## the reaction AlI* → Al* + I* on Al-terminated θ-CuAl2(001)
RPBE//rev-vdW-DF2 results
forward barrier E_a,fwd, referenced to the adsorbed reactant: 0.09 eV
saddle-point energy with respect to the gaseous reactant: -1.42 eV

## CHC* → C2* + H* on Mo(110)
optB88-vdW//rev-vdW-DF2 results
remark: the same calculation in rev-vdW-DF2 missed its lab check
forward barrier E_a,fwd, referenced to the adsorbed reactant: 1.05 eV

## the reaction SiBr3Cl* → SiBr2Cl* + Br* on Si-terminated NbSi2(10-12)
optB88-vdW//rev-vdW-DF2 results
remark: the same calculation in rev-vdW-DF2 missed its lab check
forward barrier E_a,fwd, referenced to the adsorbed reactant: 0.32 eV
saddle-point energy with respect to the gaseous reactant: -0.30 eV

## H–acac bond cleavage in adsorbed Hacac to give acac* and H* on the (211) face of Rh, Hacac: acetylacetone (enol), acac: acetylacetonate
optB88-vdW//rev-vdW-DF2 results
remark: the same calculation in rev-vdW-DF2 missed its lab check
forward barrier E_a,fwd, referenced to the adsorbed reactant: 0.75 eV
saddle-point energy with respect to the gaseous reactant: -1.28 eV

## CH3C(CH2)CH3* → CH3C(CH)CH3* + H* on Ru(10-15)
r²SCAN+rVV10//rev-vdW-DF2 results
remark: the same calculation in rev-vdW-DF2 missed its lab check
forward barrier E_a,fwd, referenced to the adsorbed reactant: 0.60 eV
saddle-point energy with respect to the gaseous reactant: -1.50 eV

## SiCl3I(a) → SiCl2I(a) + Cl(a) on the Si-terminated (111) face of NiSi2
rev-vdW-DF2 results
remark: this method missed its lab check
forward barrier E_a,fwd, referenced to the adsorbed reactant: 0.93 eV
saddle-point energy with respect to the gaseous reactant: 0.43 eV

## reaction Ni(CH2CHCH2)(Cp)* → Ni(CH2CHCH)(Cp)* + H* on Ni/Si-terminated NiSi(111)
r²SCAN+rVV10//rev-vdW-DF2 results
remark: the same calculation in rev-vdW-DF2 missed its lab check
forward barrier E_a,fwd, referenced to the adsorbed reactant: 1.25 eV
saddle-point energy with respect to the gaseous reactant: -0.90 eV

## cleavage of chlorine from surface-bound SiCl2N(CH3)2, with SiClN(CH3)2 and Cl both staying adsorbed, on tetragonal WSi2(112) terminated by silicon
r²SCAN+rVV10//rev-vdW-DF2 results
remark: the same calculation in rev-vdW-DF2 missed its lab check
forward barrier E_a,fwd, referenced to the adsorbed reactant: 0.27 eV

## AlH3Br* → AlH2Br* + H* on Al/Sc-terminated Al3Sc(111)
RPBE//rev-vdW-DF2 results
remark: the saddle has no imaginary mode on a rigid slab; the saddle is mainly another motion than the bond's breaking; the top lies below the separated reactants or products
forward barrier E_a,fwd, referenced to the adsorbed reactant: -0.09 eV

## the reaction CH3N(CH3)CH2CH2NCH3* → CH3N(CH3)CH2CHNCH3* + H* on Si-terminated CoSi2(111)
RPBE//rev-vdW-DF2 results
forward barrier E_a,fwd, referenced to the adsorbed reactant: 1.02 eV

## CH2OH* → CH2* + OH* on the Al-terminated γ-TiAl (110) surface
optB88-vdW//rev-vdW-DF2 results
remark: the same calculation in rev-vdW-DF2 missed its lab check
forward barrier E_a,fwd, referenced to the adsorbed reactant: 0.47 eV

## bond scission of adsorbed RuH(PF3)2 that gives RuH(PF3)* and PF3* on the Al-terminated (100) surface of RuAl
r²SCAN+rVV10//rev-vdW-DF2 results
remark: the same calculation in rev-vdW-DF2 missed its lab check; only an estimate, as no saddle converged
forward barrier E_a,fwd, referenced to the adsorbed reactant: 2.28 eV